DFT results

r²SCAN predicts that TiCuAl (space group P-62m, No. 189) has a width of the hyperbolic region of 0.00 eV and an average interband contribution to Im(ε) in the 800–2500 nm range of 33.